DFT results

Formula  Symmetry  Case  Functional  Remark  Result
the gas-phase reaction GaF3 + H2O → GaF2(OH) + HF  -  -  PBE0-D3(BJ)  -  magnitude of the transition state's imaginary frequency 260 cm-1; O-H distance in the transition state (breaking bond) 1.393 Å; Ga-F distance in the transition state (breaking bond) 2.031 Å; F-H distance in the transition state (forming bond) 1.045 Å; Ga-O distance in the transition state (forming bond) 1.847 Å
electron-induced dipolar dissociation of gaseous Ni(PF3)4 into Ni(PF3)3⁺ and PF3⁻  -  -  ωB97M-V//ωB97X-D3(BJ)  not checked against measurements; the double hybrid and the other functionals disagree  thermochemical threshold energy at 0 K 9.58 eV
clean germanium-terminated silicon (001) surface, 2×1  -  neutral Sn atom on Si's site, 2.36 nm² cell  r2SCAN+rVV10  -  mean length of the Sn atom's bonds to the host (in the second atomic layer) 2.61 Å; mean length of the Sn atom's bonds to the host (in the third atomic layer (between the dimer rows)) 2.55 Å; mean length of the Sn atom's bonds to the host (in the third atomic layer (under a dimer row)) 2.77 Å; mean length of the Sn atom's bonds to the host (in the fourth atomic layer (between the dimer rows)) 2.55 Å; mean length of the Sn atom's bonds to the host (in the fourth atomic layer (under a dimer row)) 2.54 Å; mean length of the Sn atom's bonds to the host (in the sixth atomic layer) 2.53 Å
fcc Ir(111) with 0.5 ML of Ir adatoms on random lattice sites  -  mean of 2 samples, 102 Å² surface cell  PBEsol with spin–orbit coupling + Boltzmann transport  the same calculation in r2SCAN missed its lab check  diffuseness 1 - p of electron scattering (share of drift momentum lost, 0 if specular) 0.852; added resistivity times thickness per surface of a thick film 5.31 μΩ cm nm
ZrIr3B4  P63/m  r2SCAN structure  HSE  -  mean Fermi velocity 3.83 ×10⁵ m/s
gas-phase dissociation Co(CO)(NO)(NCMe) → Co(CO)(NO) + MeCN  -  NCMe: acetonitrile  B2GP-PLYP-D3(BJ)//ωB97X-D3(BJ)  not checked against measurements  bond dissociation energy at 0 K 1.21 eV
superlattice of alternating (111) layers of rock-salt MgO and BeO  -  1 and 1 cation planes in turn, stress-free, space group R32, pseudocubic axes a ≤ b ≤ c  PBEsol on r2SCAN+rVV10 geometries  this method missed its lab check; the rock-salt cell is probably only metastable; the structure is a saddle, not a minimum  optical permittivity along a 3.39; optical permittivity along b 3.39; optical permittivity along c 3.39
gaseous InH3(PH3)⁻  -  doublet, in loosely held pieces, anion of: trihydrido(phosphine)indium  ωB97X-D3(BJ)  -  zero-point energy 1.116 eV; lowest harmonic wavenumber 50 cm-1; highest harmonic wavenumber 2486 cm-1